Calculated properties

crystal; space group; method; result
W5Ir6Pt; Immm, no. 71; r2SCAN meta-GGA; resistivity–mean free path product along the worst axis 21.6 ×10⁻¹⁶ Ω m²
Hf6ZrIn; Amm2, no. 38; r2SCAN meta-GGA; resistivity–mean free path product along the worst axis 34.8 ×10⁻¹⁶ Ω m²
FeCo; C2/m, no. 12; r2SCAN meta-GGA; "resistivity–mean free path product along the worst axis 8.73 ×10⁻¹⁶ Ω m²; degree of spin polarization of the current 64 %"
YNi3Zn9; C2/m, no. 12; r2SCAN meta-GGA; resistivity–mean free path product along the worst axis 15.1 ×10⁻¹⁶ Ω m²
Ti2Mo5; R-3m, no. 166; r2SCAN meta-GGA; resistivity–mean free path product along the worst axis 9.81 ×10⁻¹⁶ Ω m²
CePdHg; P-62m, no. 189; r2SCAN meta-GGA; resistivity–mean free path product along the worst axis 22.5 ×10⁻¹⁶ Ω m²
Sr2Pt4Ga3As; P-4m2, no. 115; r2SCAN meta-GGA; resistivity–mean free path product along the worst axis 52.8 ×10⁻¹⁶ Ω m²
Pd2PtAu2; C2/m; r2SCAN meta-GGA; "resistivity–mean free path product along the worst axis 12.3 ×10⁻¹⁶ Ω m²; degree of spin polarization of the current -2 %"